At the HSE level, Ca on Y's site next to Zr on Y's site in cubic Y2O3 (Ia-3) (charge +1, spin 1/2, on the Y site with 6 O at a mean 2.28 Å and the Y site with 6 O at a mean 2.28 Å, about C1 symmetry, nucleus: Zr with 6 O at 2.07 to 2.22 Å, part of the defect, 5.59 Å from the atom with the most spin) (remark: the isotropic part is numerically unsure by about 3 MHz; the isotropic part lacks core polarization) shows a smallest-magnitude principal value of the ⁹¹Zr hyperfine tensor of -0.03 MHz, a zirconium-91 principal hyperfine coupling (intermediate in magnitude) of 0.07 MHz and a ⁹¹Zr principal hyperfine coupling constant of largest magnitude of 0.08 MHz.
At the PW6B95-D3(BJ)//ωB97X-D3(BJ) level, the reactant complex of the gas-phase ligand exchange HfH2I2 + SiH4 → HfH3I + SiH3I (singlet) (remark: not checked against measurements) shows a relative enthalpy ΔH at 298 K (isolated reactants taken as zero) of -44.1 kJ mol⁻¹.